r²SCAN+rVV10 gives the 121Sb Mössbauer spectrum of SrCaZnSb2 (Cmc21) an average isomer shift relative to InSb of 1.24 mm/s.
DFT-r2SCAN gives the Mössbauer signal from 121Sb nuclei in K2Sb4O11 (C2/m) an average isomer shift relative to InSb of 8.11 mm/s.
r²SCAN+rVV10 gives the Mössbauer signal from 121Sb nuclei in RbSbSe2 (P-1) an average isomer shift relative to InSb of -3.97 mm/s.
r²SCAN+rVV10 gives the 121Sb Mössbauer spectrum of Hg2Sb3Cl (C2/c) an average isomer shift relative to InSb of -1.53 mm/s.
r²SCAN+rVV10 predicts that the Mössbauer signal from 121Sb nuclei in Ce3TiSb5 (P63/mcm) has an average isomer shift relative to InSb of 0.35 mm/s.
r²SCAN+rVV10 predicts that the Mössbauer signal from 121Sb nuclei in Ba2PtSb2 (C2/m) has an average isomer shift relative to InSb of 0.80 mm/s.
DFT-r2SCAN gives the 121Sb Mössbauer spectrum of Ca2MgPd3Sb4 (P-4m2) an average isomer shift relative to InSb of 0.35 mm/s.
r²SCAN+rVV10 predicts that the 121Sb Mössbauer spectrum of Sr2Au4GeSb3 (P-4m2) has an average isomer shift relative to InSb of 0.25 mm/s.
r²SCAN+rVV10 gives the 121Sb Mössbauer spectrum of SrZrSb2 (R3m) an average isomer shift relative to InSb of 1.08 mm/s.
r²SCAN+rVV10 predicts that the Mössbauer signal from 121Sb nuclei in La2PdAgSb4 (P-4m2) has an average isomer shift relative to InSb of -0.12 mm/s.
r²SCAN+rVV10 gives the 121Sb Mössbauer spectrum of Ca4Sb3 (Pbam) an average isomer shift relative to InSb of 1.10 mm/s.
DFT-r2SCAN gives the Mössbauer signal from 121Sb nuclei in PrNi2Sb2 (P4/nmm) an average isomer shift relative to InSb of 1.27 mm/s.
DFT-r2SCAN predicts that the Mössbauer signal from 121Sb nuclei in PdAu2Sb4 (C2/m) has an average isomer shift relative to InSb of -1.96 mm/s.
DFT-r2SCAN gives the 121Sb Mössbauer spectrum of Ni12ZnSb3 (P4/mmm) an average isomer shift relative to InSb of 2.95 mm/s.
r²SCAN+rVV10 gives the Mössbauer signal from 121Sb nuclei in BaSb3 (C2/m) an average isomer shift relative to InSb of -1.15 mm/s.
DFT-r2SCAN predicts that the Mössbauer signal from 121Sb nuclei in Sb5O6(PO4) (P212121) has an average isomer shift relative to InSb of -4.56 mm/s.